Simulation summary

Calculations on CuAl$_3$ in #221 (on the lattice of TiAl3) with r2SCAN meta-GGA yield a bulk resistivity at room temperature of 5.8 micro-ohm cm.
Calculations on Mg$_3$CuGa$_3$Ge$_2$ in #189 with DFT (PBEsol) yield a bulk resistivity at room temperature of 16.4 micro-ohm cm.
Calculations on HfTiCSb in #186 with r2SCAN meta-GGA yield a bulk resistivity at room temperature of 28.3 micro-ohm cm.
Calculations on MoGaSb in #107 with r2SCAN meta-GGA (remark: doubtful) yield a bulk resistivity at room temperature of 45.2 micro-ohm cm.
With DFT (PBEsol), we obtain for CaPtAl$_2$ in #160 a bulk resistivity at room temperature of 15.2 micro-ohm cm.
With r2SCAN meta-GGA, we obtain for Zr$_2$GaC in #160 (remark: doubtful: the cell's symmetry or starting geometry may have kept it from a lower structure) a bulk resistivity at room temperature of 34.1 micro-ohm cm.
Calculations on ZrNb$_5$N$_6$ in #187 with r2SCAN meta-GGA yield a bulk resistivity at room temperature of 29.5 micro-ohm cm.
Calculations on Ta5MoCN5 in P3m1 with r2SCAN meta-GGA yield a bulk resistivity at room temperature of 53.9 micro-ohm cm.